Computed values

PdSi (Pnma, No. 62), Si excess of 0.2 at.%; PBEsol + transition-state theory with r²SCAN vibrations (remark: the same calculation in r2SCAN missed its lab check on diffusion in compounds; a lower path may exist); activation energy for net-transport (non-tracer) diffusion of Pd along the c axis at 300 °C: 2.26 eV; log10 D_Pd (cm²/s) at 100 °C, ∥ c, net transport, not tracer: -34.1; log10 D_Pd (cm²/s) at 300 °C, ∥ c, net transport, not tracer: -23.7; log10 D_Pd (cm²/s) at 400 °C, ∥ c, net transport, not tracer: -20.7
Al₃Pd₂ (P-3m1, No. 164), Al excess of 0.2 at.%; r²SCAN + transition-state theory with r²SCAN vibrations (remark: this method missed its lab check on diffusion in compounds; a lower path may exist); activation energy for net-transport (non-tracer) diffusion of Pd along the c axis at 300 °C: 3.16 eV; log10 D_Pd (cm²/s) at 100 °C, ∥ c, net transport, not tracer: -44.2; log10 D_Pd (cm²/s) at 300 °C, ∥ c, net transport, not tracer: -29.2; log10 D_Pd (cm²/s) at 400 °C, ∥ c, net transport, not tracer: -25.1; D0,c(Pd), net-transport diffusivity, not tracer: 0.04 cm²/s; Va of D_Pd parallel to the c-axis (net-transport diffusivity, not tracer): 1.03 atomic volumes